Calculated properties

| formula | case | functional | remark | result |
|---|---|---|---|---|
| the gas-phase reaction SiEtCl3 → SiEtCl2 + Cl | - | PBE0-D3(BJ) | - | reaction enthalpy for bond cleavage at 298 K 456.4 kJ mol⁻¹; entropy change of the reaction at 298 K and 1 bar 141 J/(mol K) |
| the gas-phase reaction NbF2 → NbF + F | - | CCSD(T)//PBE0-D3(BJ) | not checked against measurements | reaction enthalpy for bond cleavage at 298 K 652.1 kJ mol⁻¹ |
| gas-phase reaction Mo(EtCp)(CO)2(NO) → Mo(CO)2(NO) + EtCp | - | ωB97M-V//PBE0-D3(BJ) | not checked against measurements; unsure, as CCSD(T) disagrees | reaction enthalpy for bond cleavage at 298 K 498.5 kJ mol⁻¹; reaction Gibbs energy, Δ<sub>r</sub>G, at T = 298 K and p = 1 bar 434 kJ mol⁻¹; reaction Gibbs energy, Δ<sub>r</sub>G, at T = 500 K and p = 1 bar 388 kJ mol⁻¹; reaction Gibbs energy, Δ<sub>r</sub>G, at T = 700 K and p = 1 bar 342 kJ mol⁻¹ |
| the gas-phase reaction ZnCl(O2CH) → ZnCl + O2CH | - | r²SCAN-D4//PBE0-D3(BJ) | not checked against measurements | reaction enthalpy for bond cleavage at 298 K 387.8 kJ mol⁻¹ |
| gas-phase reaction GaMe(NH2)2 → Ga(NH2)2 + Me | - | r²SCAN-D4//PBE0-D3(BJ) | not checked against measurements; a structure keeps a stray imaginary mode | reaction enthalpy for bond cleavage at 298 K 301.0 kJ mol⁻¹ |
| gas-phase reaction RhCp(CO)(PH3) → RhCp(CO) + PH3 | - | CCSD(T)//PBE0-D3(BJ) | not checked against measurements; a ground state's spin is unsure | reaction enthalpy for bond cleavage at 298 K 204.3 kJ mol⁻¹ |
| gas-phase reaction AlMe2I → AlMe2 + I | - | ωB97M(2)//PBE0-D3(BJ) | not checked against measurements | reaction enthalpy for bond cleavage at 298 K 366.6 kJ mol⁻¹ |
| the gas-phase reaction SbMe2(iPr) → SbMe2 + iPr | - | CCSD(T)//PBE0-D3(BJ) | - | reaction enthalpy for bond cleavage at 298 K 229.5 kJ mol⁻¹ |
| gas-phase reaction Zn(tBu)2 → Zn(tBu) + tBu | - | ωB97M-V//PBE0-D3(BJ) | this method missed its lab check | reaction enthalpy for bond cleavage at 298 K 231.9 kJ mol⁻¹; reaction Gibbs energy, Δ<sub>r</sub>G, at T = 298 K and p = 1 bar 173 kJ mol⁻¹; reaction Gibbs energy, Δ<sub>r</sub>G, at T = 500 K and p = 1 bar 131 kJ mol⁻¹; reaction Gibbs energy, Δ<sub>r</sub>G, at T = 700 K and p = 1 bar 90 kJ mol⁻¹ |
| the gas-phase reaction TaF4(NiPr2) → TaF4 + NiPr2 | - | ωB97M(2)//PBE0-D3(BJ) | not checked against measurements | reaction enthalpy for bond cleavage at 298 K 371.0 kJ mol⁻¹ |
| gas-phase reaction Ta(NtBu)Me3 → Ta(NtBu)Me2 + Me | - | ωB97M-V//PBE0-D3(BJ) | - | reaction enthalpy for bond cleavage at 298 K 341.7 kJ mol⁻¹; reaction Gibbs energy, Δ<sub>r</sub>G, at T = 298 K and p = 1 bar 293 kJ mol⁻¹; reaction Gibbs energy, Δ<sub>r</sub>G, at T = 500 K and p = 1 bar 258 kJ mol⁻¹; reaction Gibbs energy, Δ<sub>r</sub>G, at T = 700 K and p = 1 bar 224 kJ mol⁻¹ |
| gas-phase reaction ZnCl2(OMe2) → ZnCl2 + Me2O | - | PBE0-D3(BJ) | not checked against measurements | reaction enthalpy for bond cleavage at 298 K 65.1 kJ mol⁻¹; entropy change of the reaction at 298 K and 1 bar 131 J/(mol K) |
| gas-phase reaction TiCl3(OEt) → TiCl2(OEt) + Cl | - | ωB97M(2)//PBE0-D3(BJ) | - | reaction enthalpy for bond cleavage at 298 K 392.7 kJ mol⁻¹ |
| the gas-phase reaction CuCl(NCMe) → CuCl + MeCN | NCMe: acetonitrile | CCSD(T)//PBE0-D3(BJ) | - | reaction enthalpy for bond cleavage at 298 K 186.2 kJ mol⁻¹ |
| gas-phase reaction ZrCl3(acac) → ZrCl3 + acac | acac: acetylacetonato | ωB97M-V//PBE0-D3(BJ) | not checked against measurements | reaction enthalpy for bond cleavage at 298 K 497.3 kJ mol⁻¹; reaction Gibbs energy, Δ<sub>r</sub>G, at T = 298 K and p = 1 bar 437 kJ mol⁻¹; reaction Gibbs energy, Δ<sub>r</sub>G, at T = 500 K and p = 1 bar 395 kJ mol⁻¹; reaction Gibbs energy, Δ<sub>r</sub>G, at T = 700 K and p = 1 bar 354 kJ mol⁻¹ |
| the gas-phase reaction SiMe2(NH2)2 → SiMe(NH2)2 + Me | - | PBE0-D3(BJ) | - | reaction enthalpy for bond cleavage at 298 K 373.6 kJ mol⁻¹; entropy change of the reaction at 298 K and 1 bar 174 J/(mol K) |